At the r2SCAN+D4 level, cuprous thiocyanate (P6_3mc, hexagonal) shows a calculated density of 3.03 g cm⁻³ and an E_compound − E_competing phases of 293 meV/atom. When CuSCN (phase not stated) is measured, the density is 2.85 g/cm³ (described as amorphous powder). According to r2SCAN+rVV10, Zn4TlAs3 (P4/mmm, tetragonal) has a heat of formation of -0.16 eV atom⁻¹. According to r2SCAN+U with independent particles and HSE06's gap, at long wavelengths, FeScF6 (R-3, rhombohedral) (gap: HSE06, wavelength: 589, thickness: 500) has a zero-frequency IPA refractive index n(0) of 1.50 and a long-wavelength birefringence in the independent-particle approximation of 0.004. According to DFT-r2SCAN, ZrFeP (Pnma) has a largest local moment of 2.31 Bohr magnetons, a magnetisation μ0M of 0.00 T, a magnitude of the spin polarization at the Fermi level of 0.0 % and an energy of the lowest non-ferromagnetic order relative to the ferromagnetic state of -73 meV per magnetic atom. According to r2SCAN linear response, mean field, SrCoH3 (Pm-3m, cubic) has a mean-field Néel temperature T_N from linear-response theory of 503 K. At the DFT-HSE06 level, KOH·3H2O (Amm2) shows a theoretical minimum direct energy gap of 6.04 eV. At the r2SCAN+U level, CrNbTcO6 (P4_2nm, tetragonal) shows a largest local moment of 2.40 Bohr magnetons, a magnetisation μ0M of 0.00 T and an energy of the lowest non-ferromagnetic order relative to the ferromagnetic state of -27 meV per magnetic atom. At the r2SCAN+rVV10 level, Na2MnSe2 (Ibam) shows a net magnetization of 0.00 μ_B/atom. At the r2SCANh level, laurionite (lead chloride hydroxide) shows a theoretical minimum direct energy gap of 4.56 eV, a theoretical Eg (with SOC) of 4.17 eV, a calculated density of 6.14 g cm⁻³ and an E_compound − E_competing phases of -28 meV/atom. As measured, it has a density of 6.2 g/cm³ (laurionite). At the DFT-r2SCAN level, LaCuSb2 (P4/nmm) shows a calculated density of 7.37 g cm⁻³, an E_compound − E_competing phases of -12 meV/atom, an E_coh of 4.06 eV atom⁻¹ and an electronic density of states at the Fermi level N(EF) of 0.37 per eV per atom. At the DFT-PBE level, CaYB8 (Cmmm, orthorhombic) shows a compression modulus of 161 GPa. At the DFT-r2SCAN level, cadmium(II) carbonate (R32, rhombohedral) shows a calculated density of 4.90 g cm⁻³, an E_compound − E_competing phases of 30 meV/atom and an E_coh of 4.92 eV atom⁻¹. Measurements on CdCO3 (otavite, R-3c) find a density of 5.024 g/cm³ (from X-ray cell).